First-principles data

## Zn at the Σ = 9 (114)[1$\bar{1}$0] symmetric tilt grain boundary in bcc Mo, substituting for Mo, 1.19 solute atoms per nm²
r2SCAN results
shortest Zn-Mo distance: 2.57 Å
Bader charge of the Zn solute: -0.48 e
expansion normal to the boundary, relative to the clean one: -0.06 Å